{"compound": "SiIN(C(CH3)(NCH(CH3)2))(CH(CH3)2) adsorbed on Ni/Si-terminated NiSi(111)", "method": "optB88-vdW//rev-vdW-DF2", "remark": "the same calculation in rev-vdW-DF2 missed its lab check; the surface itself rearranges", "formation energy (against CH4(g), NH3(g), SiH4(g), HI(g) and H2(g)) [eV]": 3.34}
{"compound": "gas-phase dissociative ionization e⁻ + ZnH(NMe2) → ZnH + NMe2⁺ + 2 e⁻", "method": "PBE0-D3(BJ)//ωB97X-D3(BJ)", "remark": "not checked against measurements; a ground state's spin is unsure; the ion is taken intact, though it has a lower isomer", "thermochemical threshold energy at 0 K [eV]": 11.48}